| formula | system | functional | remark | thermochemical threshold energy at 0 K [eV] |
|---|---|---|---|---|
| gas-phase dissociative ionization e⁻ + AlH2(iBu) → AlH2 + iBu⁺ (rearranged) + 2 e⁻ | - | ωB97M-V//ωB97X-D3(BJ) | not checked against measurements | 9.75 |
| process MoF(OH)(g) + e⁻ → Mo(OH)(g) + F⁺(g) + 2e⁻ | - | ωB97M-V//ωB97X-D3(BJ) | not checked against measurements | 22.84 |
| gas-phase H$_{2}$O⁺ formation via e⁻ + AlH$_{3}$(OH$_{2}$) → AlH$_{3}$ + H$_{2}$O⁺ + 2e⁻ | - | CCSD(T)//ωB97X-D3(BJ) | not checked against measurements | 13.29 |
| the gas-phase dissociative ionization e⁻ + SiHMeCl → SiHCl⁺ + CH3 + 2 e⁻ | - | B2GP-PLYP-D3(BJ)//ωB97X-D3(BJ) | not checked against measurements | 11.48 |
| gas-phase ion-pair formation e⁻ + YH(NHMe)2 → Y(NHMe)2⁺ + H⁻ + e⁻ | - | PBE0-D3(BJ)//ωB97X-D3(BJ) | not checked against measurements | 7.57 |
| the gas-phase dissociative ionization e⁻ + Pt(acac) → Pt + acac⁺ (rearranged) + 2 e⁻ | acac: acetylacetonato | r2SCAN-D4//ωB97X-D3(BJ) | not checked against measurements; a ground state's spin is unsure | 11.53 |
| gas-phase EI fragmentation SbHCl + e⁻ → [SbCl]⁺ + H + 2e⁻ | - | B2GP-PLYP-D3(BJ)//ωB97X-D3(BJ) | not checked against measurements | 10.77 |
| dissociative electron attachment to gas-phase GeF$_{2}$(OH)$_{2}$ yielding GeF(OH)$_{2}$⁻ + F | - | B2GP-PLYP-D3(BJ)//ωB97X-D3(BJ) | not checked against measurements | 2.56 |
| the gas-phase dissociative electron attachment e⁻ + AsHMe2 → AsHMe⁻ + CH3 | - | ωB97M-V//ωB97X-D3(BJ) | not checked against measurements | 1.82 |
| the gas-phase dissociative ionization e⁻ + Li(O2CH) → Li⁺ + O2CH + 2 e⁻ | - | r2SCAN-D4//ωB97X-D3(BJ) | not checked against measurements | 10.35 |
| e + AlF$_{3}$(THF) → AlF$_{2}$(THF)⁻ + F (gas-phase dissociative attachment, anion as a weakly bound complex of fragments) | thf: tetrahydrofuran | PBE0-D3(BJ)//ωB97X-D3(BJ) | not checked against measurements | 5.76 |
| the gas-phase ion-pair formation e⁻ + MoCp(NH2)2 → Mo(NH2)2⁺ + Cp⁻ + e⁻ | - | B2GP-PLYP-D3(BJ)//ωB97X-D3(BJ) | not checked against measurements; a ground state's spin is unsure | 8.52 |